{"compound": "Hf2TiPd4As4", "space_group": "Pm", "method": "r²SCAN", "ħω_p [eV]": 1.03, "r.m.s. Fermi speed [×10⁵ m/s]": 2.44, "product of resistivity and mean free path [×10⁻¹⁶ Ω m²]": 124, "minimum plasma frequency [eV]": 0.80, "largest principal plasma frequency [eV]": 1.21, "electrical resistivity times electron mean free path (ρ·λ) for transport along the best axis [×10⁻¹⁶ Ω m²]": 99.4}
{"compound": "Li4MnOF5", "space_group": "#12", "method": "r²SCAN+U", "electron effective mass along [010] [m₀]": 0.41, "electron effective mass along a direction 6° from [100] [m₀]": 27}
{"compound": "K5AgSb2", "space_group": "#166", "method": "r²SCAN+rVV10 shifted to the HSE06 gap", "long-wavelength refractive index": 2.55, "clamped-ion dielectric permittivity ε(∞)": 6.51, "RI at 589 nm": 3.54, "birefringence Δn at long wavelengths": 0.518, "refractive-index anisotropy at 589 nm": 1.693, "direct absorption onset at α = 1 μm⁻¹ [eV]": 1.90}
{"compound": "warwickite-type MgFeO(BO3)", "method": "r²SCAN+U", "ΔHf [eV/atom]": -2.5}
{"compound": "LaAu3Al", "space_group": "#194", "method": "r²SCAN", "imaginary part of the interband dielectric function at 3 eV": 11, "imaginary part of the interband dielectric function at 5 eV": 5.8}
{"compound": "Y3RhB7", "space_group": "#63", "method": "r²SCAN", "imaginary part of the interband dielectric function at 3 eV": 11, "imaginary part of the interband dielectric function at 5 eV": 8.0}
{"compound": "V2IrB2", "space_group": "#58", "method": "r²SCAN", "ΔHf [eV/atom]": -0.8}
{"compound": "CaHf2N3", "space_group": "#194", "method": "r²SCAN", "absorption cross section per unit volume of a small sphere in water from 400 to 700 nm [μm²/μm³]": 19, "absorption cross section per unit volume of a small sphere in water from 700 to 1350 nm [μm²/μm³]": 18}
{"compound": "Nd2Cu2Cd", "space_group": "Cmmm", "method": "r²SCAN", "Nd 5d partial density of states at the Fermi level per eV per Nd atom": 1.34, "Cu 3d partial density of states at the Fermi level per eV per Cu atom": 0.065, "Cd 4d partial density of states at the Fermi level per eV per Cd atom": 0.013}
{"compound": "CsGdCdO3", "space_group": "#63", "method": "HSE", "calculated direct gap Eg^dir [eV]": 3.72}
{"compound": "Fr4HfTe4", "space_group": "I-42m", "method": "r²SCAN+rVV10", "in-plane (ab) electron effective mass [m₀]": 1.0, "electron effective mass along the c axis [m₀]": 1.1}
{"compound": "Rb2La2NpS6", "space_group": "C2/m", "method": "r²SCAN+rVV10", "convex hull distance ΔE_hull [meV/atom]": 44, "cohesion energy [eV/atom]": 5.12, "density [g/cm³]": 4.15, "energy of formation including the spin-orbit interaction [eV/atom]": -2.075}